compound  system  method  remark  log10 of the uptake rate on Mo(110) over that on Si3N4 (250 °C)  log10 of the uptake rate on Mo(110) over that on Si3N4 (400 °C)
bare Mo(110) versus amorphous Si3N4 with 4.3 NH2 and 4.3 NH per nm²  initial uptake of MoCl5 after the inhibitor 2,2,6,6-tetramethyl-3,5-heptanedione (enol) (100 Pa; a layer with a one-molecule gap in each cell wherever it stays), precursor at 10 Pa  transition-state theory on rev-vdW-DF2//r2SCAN+rVV10 (no better than guessing on published processes)  this method missed its lab check on sticking probabilities; first steps on ideal surfaces, not a film's selectivity; one patch of a glass that a learned potential made; the slab has a lower form; this approach missed its lab check on selectivity; uptake on Mo(110) may be too high; uptake on Si3N4 may be too high  0.0  0.5